Simulation summary

[DFT-r2SCAN] vanadium(IV) oxide(R): density of states N(E) averaged over approximately EF ± 0.4 eV = 0.724 states/eV per atom
[WC] CdNiTi [P-62m, No. 189]: density of states N(E) averaged over approximately EF ± 0.4 eV = 0.941 states/eV per atom
[DFT-PBE] Ge3Pt8Si5 [Pm, No. 6], Sb incorporated on the Ge sublattice (next to 2 Ge and 6 Pt), 1 in 6: density of states N(E) averaged over approximately EF ± 0.4 eV = 0.305 states/eV per atom
[DFT (LDA)] MoSe4Sn [P-6m2, No. 187], In incorporated on the Sn sublattice, 1 in 4: density of states N(E) averaged over approximately EF ± 0.4 eV = 0.274 states/eV per atom
[DFT-r2SCAN] GePb [F-43m, No. 216], Bi incorporated on the Pb sublattice, 12.5% Bi: density of states N(E) averaged over approximately EF ± 0.4 eV = 0.187 states/eV per atom
[r2SCAN+D3(BJ)-ATM] N4ScTi3 [R-3m, No. 166], Nb incorporated on the Ti sublattice (site 1 of 2), 16.7% Nb: density of states N(E) averaged over approximately EF ± 0.4 eV = 0.347 states/eV per atom
[DFT-PBEsol] Mo3Si3W2 [Ibam, No. 72], Bi incorporated on the Si sublattice (next to 4 Mo, 2 Si and 4 W), 8.33% Bi: density of states N(E) averaged over approximately EF ± 0.4 eV = 0.615 states/eV per atom
[GFN1-xTB (tight binding)] Se4TiZr, Al incorporated on the Ti sublattice in a sheet, under +0.5% of biaxial strain in its plane, 16.7% Al: density of states N(E) averaged over approximately EF ± 0.4 eV = 0.869 states/eV per atom
[DFT-PBE] GeSi3Ti4 [Fmmm, No. 69]: density of states N(E) averaged over approximately EF ± 0.4 eV = 0.640 states/eV per atom
[DFT-r2SCAN] Au2MgPbSn2 [R3m, No. 160], Ge incorporated on the Sn sublattice (3-fold site), 7.14% Ge: density of states N(E) averaged over approximately EF ± 0.4 eV = 0.378 states/eV per atom
[rSCAN] B20 nickel monosilicide, neutral Ni monovacancy, 32-atom cell: density of states N(E) averaged over approximately EF ± 0.4 eV = 0.346 states/eV per atom
[DFT-PBEsol] CSi3 [P3m1], neutral Si vacancy (next to 1 C), 36-atom cell: density of states N(E) averaged over approximately EF ± 0.4 eV = 0.162 states/eV per atom